Q: What does r²SCAN give for hexagonal La<sub>2</sub>O<sub>2</sub>S (space group P-3m1) (-2% [1-100] uniaxial strain)?
A: The average strain perpendicular to the loading direction is 0.639 %.